DFT results

GeSi2O6 (space group C222, #21) ((100) in-plane biaxial strain of +3.6%, no out-of-plane cell relaxation) was studied in rigid-ion Morse (force field), where its energy relative to the unstrained cell equals 33.48 meV/atom and its mean in-plane stress, positive in tension equals 9.421 GPa.